Computed values

HSE12s gives cubic CoMo (Pm-3m, no. 221) (remark: not the ground state) an electronic density of states near the Fermi level (within about 0.2 eV) of 0.588 states/eV per atom, a spin polarisation of the electronic states near the Fermi level of 2.58 % and a highest spin moment of any atom of 2.131 μB.